Computed values

gas-phase ion-pair formation e⁻ + AlMeCl2 → AlMeCl⁺ + Cl⁻ + e⁻ / PBE0-D3(BJ)//ωB97X-D3(BJ) (remark: not checked against measurements) / E_th (thermochemical, 0 K): 8.48 eV
H-elimination step cyclo[C(CHCH2)CHCHCHCH]* → cyclo[C(CHCH)CHCHCHCH]* + H* on an Ru(10-11) slab / rev-vdW-DF2 (remark: this method missed its lab check) / reaction barrier measured from the adsorbed reactant: 0.42 eV
IrAl (Pm-3m), Co on Ir's site / PBEsol + defect scattering theory (remark: not checked against measurements; may not be converged with the cell's size; spin-orbit coupling would change it) / residual resistivity per atomic percent in the dilute limit: 4.58 μΩ cm per at.%
amorphous oxide of In and Zn in the atomic ratio 1:1, O atom (neighbours Zn at 1.97 Å (which has 4 O), In at 2.05 Å (5 O), In at 2.11 Å (6 O); 2.39 Å from the defect) at interstitial H (charge 0; as H on metal; nearest metals Zn at 1.8 Å, Zn at 1.8 Å, In at 2.9 Å, In at 3.0 Å and Zn at 3.2 Å) / DFT (r2SCAN) (remark: a learned potential made the glass; the structure isn't a minimum in HSE06; this form is never the stable one in HSE06) / ¹⁷O Fermi contact term: -28.0 MHz / principal ¹⁷O HFCC (smallest in magnitude): -4.2 MHz / ¹⁷O hyperfine principal value (intermediate in magnitude): -4.7 MHz / largest-magnitude principal component of the oxygen-17 hyperfine interaction: -75.2 MHz
amorphous InGaZnO4 of low density (5.53 g/cm³), Ga atom (neighbours O at 1.82, 1.84, 1.84 and 1.88 Å; nearest metal In at 2.93 Å), defect-free, quenched sample 1 / HSE06 ΔSCF on r²SCAN geometries (remark: not checked against measurements; a learned potential made the glass) / Ga 2p binding energy relative to the average for gallium in the defect-free film: 0.02 eV
cubic yttrium oxide, complex of a F atom occupying an O lattice site and a N atom occupying an O lattice site, in its lowest form at each charge / DFT (r2SCAN) (remark: the supercell may bias an open shell's anisotropy; not checked against measurements) / algebraically smallest eigenvalue of P_ij, the elastic dipole tensor, in the +1 charge state with E_F at the valence-band edge (positive if the crystal expands): 1.9 eV / second-largest principal value of the elastic dipole tensor P_ij at q = +1 with the Fermi level at the valence band edge (positive sign for expansion): 3.6 eV / P_max(q = +1, E_F = E_VBM), largest eigenvalue of the elastic dipole tensor (positive = expansion): 5.5 eV
Pca2_1 HfO2 (001) slab in vacuum (6 cation layers), polar axis c, with 1 H2O taken up on each face per 26 Å² cell, faces named by its polarization as cut / HSE06 on r²SCAN+rVV10 geometries (remark: the same calculation in r2SCAN+rVV10 missed its lab check; the film left that phase as it relaxed, and what it became depends on the search; rough, as the bare film leaves this phase) / E_ads per H2O on the clean slab (negative if exothermic): -1.146 eV
free-standing (101) slab of tetragonal (P42/nmc) HfO2 with 6 cation layers, indexed on a 3.6 × 3.6 × 5.2 Å cell, bare, doped with 2 Lu for Hf and 1 O vacancy per 45 Å² cell, dopants in the outermost cation layer / one-shot HSE06 on r²SCAN+rVV10 orbitals and geometries (remark: not checked against measurements; the doped film is only metastable; the k-mesh can miss a band edge; 4f levels left out) / IE (dopant-side face): 7.77 eV / ionization energy at the surface far from the dopants: 7.69 eV / dopant-side electron affinity: 2.19 eV / E_vac − E_CBM at the far surface: 2.11 eV / computed energy gap (counting any surface states): 5.58 eV
wurtzite GaN with Zn on 12.5% of the cation sites and Ti on 12.5% of the cation sites, stress-free, one quasi-random Ga36Zn6Ti6N48 cell, uniform polarization reversal through the layered hexagonal structure / DFT (LDA) (remark: the same calculation in r2SCAN+rVV10 missed its lab check; real films switch at far lower fields) / intrinsic switching field from the maximum slope of the energy path, forward: 28.0 MV/cm / backward-switching intrinsic E_c, from the steepest gradient of the energy–polarization path: 28.8 MV/cm
cubic magnesium oxide (Fm-3m), As hopping between interstitial positions, path: the lowest for long-range travel, charge -1 / DFT (r2SCAN) (remark: not checked against measurements) / diffusion barrier: 1.06 eV / migration volume ΔV_m = ∂E_m/∂P: 3.7 Å³ / dE_m/dε for in-plane biaxial strain, (001) plane (ε > 0 in tension, min. over orientations): -166 meV/% / strain derivative of the migration barrier for biaxial strain in the (001) plane (tensile positive), maximum over orientations: 2 meV/% / lower limit over orientations of the slope of hopping barrier versus tensile strain, uniaxial loading along [110]: -167 meV/% / largest (most positive) strain coefficient of the migration energy among orientations, under uniaxial tension along [110]: 9 meV/%
hexagonal SnZnLa (P63/mmc), r2SCAN structure / DFT (PBEsol) / a-axis ρ₀λ figure of merit in the constant-mean-free-path approximation: 56.6 ×10⁻¹⁶ Ω m² / resistivity–mean free path product for transport along c, constant-λ approximation: 97.2 ×10⁻¹⁶ Ω m² / product of bulk resistivity and electron mean free path ρ_0λ (constant λ, conductivity averaged over directions): 65.8 ×10⁻¹⁶ Ω m²
vapor-phase conversion of IrCl3 into IrH2Cl3 via H2 oxidative addition / r²SCAN-D4//ωB97X-D3(BJ) (remark: the same calculation in ωB97M-V missed its lab check on activation energies; a lower saddle may exist; strong spin-orbit coupling is left out) / ΔH_TS (T = 298 K, triplet, step 2/2, rel. to separated reactants): -43.4 kJ mol⁻¹
the gas-phase ligand exchange SiCl4 + SiH3N(CH3)2 → SiCl3N(CH3)2 + SiH3Cl / transition-state theory with Eckart tunneling on ωB97M-V//ωB97X-D3(BJ) (remark: not checked against measurements; part of the path wasn't followed, so the barrier may be higher) / log₁₀ of the second-order rate constant (cm³ molecule⁻¹ s⁻¹) in the infinite-pressure limit at 100 °C: -25.8 / log₁₀ of the second-order rate constant (cm³ molecule⁻¹ s⁻¹) in the infinite-pressure limit at 200 °C: -23.7 / log₁₀ of the second-order rate constant (cm³ molecule⁻¹ s⁻¹) in the infinite-pressure limit at 300 °C: -22.3 / log₁₀ of the second-order rate constant (cm³ molecule⁻¹ s⁻¹) in the infinite-pressure limit at 400 °C: -21.3
InGaZnO4 (R3m) with W on 11.1% of the Ga sites (1.4×10²¹ cm⁻³), crystal with Ga and Zn in separate layers, periodic array of neutral dopants, at the undoped r2SCAN lattice, site symmetry m, no spin-orbit coupling / LAK on r²SCAN geometries (remark: not checked against measurements; another form is close in energy, and other methods may prefer it) / mean energy of the lowest minority-spin W d level in the conduction band (above the valence band edge): 4.56 eV / bottom of the lowest minority-spin W d level in the conduction band (above the valence band edge): 4.43 eV / top of the lowest minority-spin W d level in the conduction band (above the valence band edge): 4.64 eV / filling of the lowest minority-spin W d level in the conduction band: 0.0 % / share on W of the lowest minority-spin W d level in the conduction band: 60 %
substitutional hydrogen on an oxygen site, H_O, in amorphous indium gallium zinc oxide (In:Ga:Zn = 1:4:1), mean over sites, Fermi level at the conduction band minimum, against ½O2 and ½H2 / HSE06 (relaxed in HSE06) (remark: a learned potential made the glass; not checked against measurements; some of its traps are shallow in r2SCAN, and may ionise in a larger cell) / formation energy of the defect in the -1 charge state: 4.59 eV
amorphous SiO2 film surface with an areal OH density of 4.1/nm², reaction O-H* + MoCl5 → O-MoCl4* + HCl at a full inhibitor layer of trimethoxy(propyl)silane (bound by Si(nPr)(OMe)3 + H* → SiC5H13O2* + CH4O; 2.8 per nm²), less one molecule per cell,, 1.45 nm² cell, gas at 10 Pa / transition-state theory on r²SCAN+rVV10 (remark: not checked against measurements; one patch of a glass that a learned potential made; the slab has a lower form; with estimated vibrations) / common logarithm of the net per-site reaction rate in s⁻¹ at 250 °C, competition from other reactions ignored: 0.1 / common logarithm of the net per-site reaction rate in s⁻¹ at 400 °C, competition from other reactions ignored: -0.1 / common logarithm of the net per-site reaction rate in s⁻¹ at 550 °C, competition from other reactions ignored: -0.3
Cl-terminated Si(111) (one Cl per surface Si atom), etch step (*Si)3SiCl + MeOH(g) → (*Si)3Si(OCH3) + HCl(g) (MeOH replacing Cl), 1.15 nm² cell / transition-state theory on HSE06-D3(BJ)//r²SCAN+rVV10 with a CCSD(T) cluster correction (remark: r2SCAN+rVV10 missed its lab check on barriers) / log10 of the reaction rate per free site in s⁻¹ from the gas phase at 1 Torr and 25 °C: -27.5 / log10 of the reaction rate per free site in s⁻¹ from the gas phase at 1 Torr and 250 °C: -15.4 / log10 of the reaction rate per free site in s⁻¹ from the gas phase at 1 Torr and 600 °C: -8.9 / base-10 logarithm of the first-order rate constant in s⁻¹ for reaction of the adsorbed reactant at 25 °C: -19.5 / base-10 logarithm of the first-order rate constant in s⁻¹ for reaction of the adsorbed reactant at 250 °C: -6.6
reaction Rh(CH2CHCH2)3(g) + Al(CH3)3(g) + 7/3 H2(g) → RhAl(s) + 29/9 CH3CHCH2(g) + 7/3 CH4(g) / r²SCAN+rVV10//rev-vdW-DF2 (remark: this method missed its lab check, putting depositions too far uphill) / ΔE_rxn (electronic): -5.77 eV / reaction free energy at 200 °C with each gas at 1 bar: -6.37 eV / reaction free energy at 300 °C with each gas at 1 bar: -6.56 eV / reaction free energy at 400 °C with each gas at 1 bar: -6.75 eV
reaction W(C6H6)(CO)3(g) + e⁻ → W(CO)3⁻(g) + C6H6(g) / PBE0-D3(BJ)//ωB97X-D3(BJ) (remark: not checked against measurements) / E_th (thermochemical, 0 K): 1.47 eV
gaseous 1,3-C4F6, name: hexafluoro-1,3-butadiene / CCSD(T)//ωB97X-D3(BJ) (remark: not checked against measurements) / VDE of the anion: 1.61 eV
beta-silicon nitride, Ta interstitial defect, charge +3, spin 1, about S6 symmetry, nucleus: N with 3 Si at 1.72 to 1.75 Å, 3.25 Å from the atom with the most spin, mean of 6 alike / r²SCAN on HSE06 geometries (remark: in a test radical the isotropic part was over 25% off the all-electron value) / isotropic ¹⁴N hfcc: 1.16 MHz / ¹⁴N anisotropic hyperfine constant b (A∥ = a + 2b): 0.46 MHz
free-standing (100)-cut slab of Pbca TiO2 (brookite) containing 2 layers of metal atoms, indexed on a 9.2 × 5.4 × 5.1 Å cell, bare / HSE06 on r²SCAN+rVV10 geometries (remark: not checked against measurements; the film left that phase as it relaxed, and what it became depends on the search; the k-mesh can miss a band edge) / IP (average of both sides): 9.44 eV / average electron affinity (EA) of the top and bottom surfaces: 4.26 eV / computed energy gap (counting any surface states): 5.18 eV
cubic ruthenium aluminide (Pm-3m), substitutional H (H_Ru) in the off-centre configuration / RPBE + defect scattering theory (remark: not checked against measurements) / residual resistivity per atomic percent in the dilute limit: 7.16 μΩ cm per at.%
H-precovered Si(001)-(2×1), reaction site excepted, with one Ge atom as the nearest non-bonded top-layer neighbour of like type, reaction SiH2Cl2(g) → SiH2Cl* + Cl* (dissociative adsorption) at the two atoms of one dimer (bare Si and bare Si), 2.36 nm² cell / HSE06-D3(BJ)//r²SCAN+rVV10 (remark: not checked against measurements) / binding energy before reaction (negative if bound): -0.54 eV / reaction energy with the separated reactants as the zero of energy, to the product: -2.51 eV
Ge in place of one Mo atom 4.0 Å below the stepped Mo(321) surface / BEEF-vdW on rescaled rev-vdW-DF2 geometries (remark: the same calculation in rev-vdW-DF2 missed its lab check on pure metals) / substitution energy of Ge for Mo relative to bulk Ge and bulk Mo: 0.16 eV
hydroxylated tetragonal SrTiO3(001), SrO-ended, with 3.3 OH that bridge two Sr and 3.3 lattice OH per nm², etch step *Sr + *OH + HF(g) → *Sr-F + H2O(g) (HF turning OH into H2O, with its F going to Sr), 1.21 nm² cell / HSE06-D3(BJ)//r²SCAN+rVV10 (remark: not checked against measurements; the surface is metastable, as it has a lower form) / net reaction energy including product desorption, relative to the separated reactants: 0.00 eV / best-site net reaction energy including product desorption, relative to the separated reactants: -0.75 eV / ΔE_rxn (separated reactants → adsorbed products, before desorption): -1.33 eV
gaseous PdMe2, name: dimethylpalladium / ωB97M-V//ωB97X-D3(BJ) / Pd 4d character of the orbital vacated on vertical ionization: 48 % / C 2p character of the orbital vacated on vertical ionization: 43 % / Pd 5s character of the orbital vacated on vertical ionization: 4 % / RMS radius of the orbital vacated by vertical ionization: 1.5 Å
amorphous oxide of In and Ga in the atomic ratio 3:1, In atom (bonded to 5 O; to 6 O without the defect; 2.56 Å from the defect) at interstitial H (charge -1; as a hydroxyl; nearest metals In at 2.6 Å, In at 2.6 Å, In at 2.6 Å, In at 2.8 Å and In at 3.1 Å) / LAK on r²SCAN geometries (remark: such values missed their lab check, which had only other elements; a learned potential made the glass; it may ionize in a larger cell; metals trap two of the electrons, and in HSE06 such forms are almost never as stable as charge +1; includes a lasting rearrangement of the glass) / ¹¹⁵In quadrupolar coupling constant C_Q: -217 MHz
tetragonal-phase (P4mm) PbTiO3(001) with SrO-terminated SrRuO3(001) top and bottom contacts shorted together, 17 cation planes thick, ending in TiO2, cubic perovskite SrRuO3 strained to fit the film, abrupt single-domain model, with Al in place of all the outermost cations at its top interface, polarized toward the top interface / PBEsol on r²SCAN+rVV10 geometries (remark: not checked against measurements; carriers spilled into the film in r2SCAN+rVV10, so barriers and fields reflect a pinned band edge, not the interface; sensitive to spin in the reference capacitor; carriers spilled into the film in r2SCAN+rVV10, so barriers and fields reflect a pinned band edge, not the interface in the reference capacitor) / Φ_n(top interface) − Φ_n(stoichiometric top interface): 0.90 eV
interstitial Ir in amorphous TiSi, relaxed from the largest voids, mean over sites / DFT (r2SCAN) (remark: a learned potential made the glass) / electrons lost by Ir at the lowest-barrier hop's transition state (Bader analysis): -2.01 e / volume of the Bader basin of Ir at the easiest hop's saddle: 23.2 Å³ / magnetic moment on Ir at the transition state for the lowest-energy-barrier hop: 0.0 μB / closest-atom distance from Ir at the transition state of the lowest-barrier diffusion hop: 2.36 Å
amorphous multicomponent oxide with In, Ga and Zn cations in a mole ratio of 1:3:6, O atom (neighbours Zn at 1.82 Å (which has 3 O), Zn at 1.87 Å (3 O), Zn at 1.88 Å (4 O); 3.6 Å from the defect) at an O vacancy (charge +1; the missing O was bonded to 1 Ga and 3 Zn; nearest metals Zn at 1.7 Å, Zn at 1.9 Å, Zn at 2.2 Å, Zn at 2.9 Å and Ga at 2.9 Å) / HSE06 on r²SCAN geometries (remark: not checked against measurements; a learned potential made the glass; this form is never the stable one in HSE06) / ¹⁷O Fermi contact term: -20.6 MHz / principal ¹⁷O HFCC (smallest in magnitude): -14.4 MHz / ¹⁷O hyperfine principal value (intermediate in magnitude): -14.4 MHz / largest-magnitude principal component of the oxygen-17 hyperfine interaction: -32.9 MHz
an isolated pair of neutral S and I atoms, lowest electronic state found, relative to the separate atoms / scalar-relativistic CCSD(T) (remark: not checked against measurements) / interaction energy ΔE_int at 1.6 Å: 11.30 eV / interaction energy ΔE_int at 1.8 Å: 2.584 eV / interaction energy ΔE_int at 2 Å: -0.931 eV / interaction energy ΔE_int at 2.2 Å: -2.067 eV